crystal & space group & functional & volume [Å³/atom] \\
\hline
Pb$_4$SeS$_2$Te & No. 12 & HSE06 & 29.1 \\